Calculated properties

Ti4PdC2 (Cmcm) was studied in r2SCAN, where its unscreened plasma energy of free electrons equals 3.19 eV, its least unscreened plasma energy over polarisations equals 1.84 eV, its lowest plasmon equals 15.31 eV, its sunlight absorbed by an opaque piece equals 45 %, its daylight through a 10 nm film equals 30 % and its width of hyperbolic range equals 0.00 eV.
Zr3Au2Al4 (C2/m) was studied in r2SCAN, where its unscreened plasma energy of free electrons equals 3.28 eV, its least unscreened plasma energy over polarisations equals 2.70 eV, its lowest plasmon equals 15.31 eV, its sunlight absorbed by an opaque piece equals 47 %, its daylight through a 10 nm film equals 26 % and its width of hyperbolic range equals 0.00 eV.
MgNi3Ga2 intermetallic (P63/mmc, no. 194) was studied in r2SCAN, where its unscreened plasma energy of free electrons equals 5.41 eV, its least unscreened plasma energy over polarisations equals 4.08 eV, its lowest plasmon equals 15.66 eV, its plasmonic quality −ε1/ε2 at 633 nm equals 0.57, its sunlight absorbed by an opaque piece equals 38 % and its daylight through a 10 nm film equals 33 %.
Within r2SCAN, the calcium zinc germanide Ca2Zn2Ge3 (Cmcm, no. 63) is found to have a unscreened plasma energy of free electrons of 2.80 eV, a least unscreened plasma energy over polarisations of 1.99 eV, a lowest plasmon of 14.05 eV, a sunlight absorbed by an opaque piece of 47 %, a daylight through a 10 nm film of 20 % and a width of hyperbolic range of 0.00 eV.
Within r2SCAN, the silver magnesium fluoride Ag3Mg4F12 (Im-3, no. 204) is found to have a unscreened plasma energy of free electrons of 0.22 eV, an interband onset of 2.89 eV, a sunlight absorbed by an opaque piece of 94 %, a daylight through a 10 nm film of 99 % and a mean interband ε2 from 800 to 2500 nm of 0.19.
Ag2Ga3Al intermetallic (C2/m, no. 12) was studied in r2SCAN, where its unscreened plasma energy of free electrons equals 5.53 eV, its least unscreened plasma energy over polarisations equals 4.58 eV, its lowest plasmon equals 11.90 eV, its plasmonic quality −ε1/ε2 at 633 nm equals 0.71, its sunlight absorbed by an opaque piece equals 23 % and its daylight through a 10 nm film equals 12 %.
Within r2SCAN+rVV10, SnLa4PSe2 (P2/m, no. 10) is found to have a unscreened plasma energy of free electrons of 3.06 eV, a lowest plasmon of 11.92 eV, a sunlight absorbed by an opaque piece of 66 %, a daylight through a 10 nm film of 51 %, a width of hyperbolic range of 0.00 eV and a mean interband ε2 from 800 to 2500 nm of 6.1.
Au4ZnIn2Sn3 intermetallic (P3m1, no. 156) was studied in r2SCAN, where its unscreened plasma energy of free electrons equals 6.06 eV, its least unscreened plasma energy over polarisations equals 3.85 eV, its lowest plasmon equals 11.57 eV, its plasmonic quality −ε1/ε2 at 633 nm equals 0.76, its sunlight absorbed by an opaque piece equals 24 % and its daylight through a 10 nm film equals 16 %.